[Ru(NH₃)(H₂O)₅]⁴⁺ in aqueous solution, octahedral, triplet by B3LYP-D4/C-PCM with no outer waters => bond distance between Ru and the ammonia nitrogen 2.045 Å, shortest bond distance between ruthenium and an aqua ligand 1.969 Å, maximum Ru–O distance to coordinated water 2.050 Å